crystal; symmetry; system; theory; remark; result
monoclinic Al2KRbS4; Pm, #6; -; PET-OMAD-S (machine-learned potential); -; atomic volume 29.8 A^3/atom
In3Ga3S3TeSe2; P31m; -; PET-OMat-S+D3(BJ) (machine-learned potential); -; atomic volume 26.1 A^3/atom
orthorhombic Pb3SeTe2; Immm, #71; -; r²SCAN; -; "lattice constant a 4.531 Å; b-axis lattice constant 6.434 Å; length of lattice vector c 13.61 Å; ρ_calc 8.002 g cm⁻³; mean nearest-neighbour distance 3.163 Å"
Y2Zr3Zn2; R3m; -; PET-MAD-S 1.6 (machine-learned potential); without LO-TO splitting; ω_max(Γ) 205 cm^-1
monoclinic Bi2OTe2; C2/m, #12; -; r²SCAN+D3(BJ); -; computed direct band gap 0.623 eV
MgY2Cu; P4/mmm; on the lattice of MgY2Ag; PBEsol; -; "ab-plane ρ × λ 12.98 10⁻¹⁶ Ω m²; c-axis resistivity–mean free path product 18.68 10⁻¹⁶ Ω m²"
cubic BaGaIrTi; F-43m, #216; -; PBEsol; -; "mean nearest-neighbour distance 2.909 Å; lattice constant a 6.718 Å; average nearest-neighbor distance at the 8-coordinate Ba site 2.909 Å"
rhombohedral Ba3La4S9; R3, #146; -; r²SCAN+D3(BJ)-ATM; -; "direction-averaged optical dielectric constant 4.830; n_avg (long-wavelength limit, mean over directions) 2.198; optical birefringence (extraordinary minus ordinary) 0.060"
Ge5C3; R3m; -; HSE06; -; "C33 83.43 GPa; C44 1.78 GPa; ν_VRH 0.312"
trigonal MgSe2Zn; P3m1, #156; P = 4.5 GPa; PBEsol; -; "frequency of the lowest Γ-point optical mode (negative values denote imaginary frequencies) 41.77 cm^-1; mean phonon thermal conductivity κ_ph at a temperature of 300 K 6.829 W/m·K; lattice thermal conductivity perpendicular to the c axis at 300 K 7.340 W/m·K; lattice thermal conductivity κ_L along c at 300 K 5.809 W/m·K; lattice thermal conductivity (κ_xx + κ_yy + κ_zz)/3 at 300 K with one isotope per element 7.060 W/m·K"
orthorhombic Hg4SeTe3; Amm2, #38; -; Stillinger-Weber (force field); -; frequency of the lowest Γ-point optical mode (negative values denote imaginary frequencies) 38.74 cm^-1
tetragonal NiO2Rb2; I4/mmm, #139; -; r²SCAN+rVV10; -; maximum spin magnetic moment on a single atom 1.317 μB
monoclinic AuSr4; P2/m, #10; -; PET-OMat-S (machine-learned potential); -; atomic volume 48.4 A^3/atom
monoclinic GeLi4N6SnSr3; Cm, #8; -; BEEF-vdW; -; electron band mass 0.28 m_0
tetragonal InRu2W; P4/mmm, #123; -; PBEsol; -; ΔH_f 0.02 eV atom⁻¹
orthorhombic CrIr6Mo2Zn3; Cmmm, #65; -; PBEsol; -; atomic volume 13.8 A^3/atom
orthorhombic silver orthothiophosphate; Pmn2_1, #31; +1.5% biaxial strain in (001), no Poisson relaxation; LDA; -; "strain energy 4.492 meV atom⁻¹; average in-plane stress (tensile positive) 2.309 GPa"
AlB2-type chromium diboride; -; (11-20)-plane biaxial strain: +1.5%; SOGGA; without LO-TO splitting; ω_max(Γ) 954 cm^-1
tetragonal HfIn3Zr2; P4/mmm, #123; -; r²SCAN+SOC; -; atomic volume 21.7 A^3/atom
Cs3OI; Pm-3m; -; r²SCAN; -; hole conductivity effective mass (directional harmonic mean) 1.026 m_0
Cs2Nb2TeSSe4; P1; -; PBEsol; -; atomic volume 32.5 A^3/atom
Nb5In; P4/mmm; -; optB88-vdW; without LO-TO splitting; ω_max(Γ) 219 cm^-1
hexagonal BaGa4La; P6/mmm, #191; -; HSE06; -; atomic volume 26.5 A^3/atom
hexagonal KNbS2; P-6m2, #187; -; GW (G₀W₀@HSE06); -; computed direct band gap 1.844 eV